We ran HSE on the (110) surface of B2 ScZn (11.7 Å thick film) and found that its N(E) within ~0.2 eV of EF is 0.630 states/eV per atom.

We ran r2SCAN+SOC on TiNb₇ in I4/mmm and found that its N(E) within ~0.2 eV of EF is 1.563 states/eV per atom.

When the (112̄0) surface of hcp Sn in P6₃/mmc (8.4 Å thick film) is calculated with GGA-PBEsol (remark: doubtful), the N(E) within ~0.2 eV of EF is 0.458 states/eV per atom.

We ran GGA-PBEsol on ScPdAuZn in F4̄3m and found that its N(E) within ~0.2 eV of EF is 0.464 states/eV per atom, its avg. Fermi velocity vF is 7.020 10⁵ m/s, its polycrystalline shear modulus in the Voigt-Reuss-Hill approximation is 26.82 GPa, its E_VRH is 75.41 GPa, its C11 is 146.9 GPa and its C12 is 127.1 GPa.